Computed values

Task: estimate the DFT-PBE result for zinc-blende GaN (F-43m).
Answer: mean high-frequency relative permittivity 6.190, direction-averaged n(0) 2.488 and optical birefringence (extraordinary minus ordinary) 0.000
In experiments on it, the electronic permittivity is 5.3 (zincblende, 300 K) and the refractive index is 2.3 (sphalerite, 298 K, average between LO phonon and gap (n infinity)).

Task: estimate the rSCAN result for K3NaS2O8 (P-3m1) (+1.2% biaxial strain in the (10-10) plane) (remark: doubtful).
Answer: direction-averaged hole mass m_h (harmonic mean) 4.822 m_0

Task: estimate the HSEsol result for spinel Cr2CdS4 (in the MnCr2S4 lattice) (remark: doubtful: the step to a band edge, which was taken from another method's bands, may not hold here).
Answer: theoretical band gap 1.58 eV
In experiments on unstrained Cr2CdS4 (spinel, Fd-3m), the optical gap is 1.6 eV (300 K, approximate).

Task: estimate the DFT (LDA) result for Mn2SbP2 (P6_3/mmc, no. 194).
Answer: magnetic moment per atom 0.75 μB/atom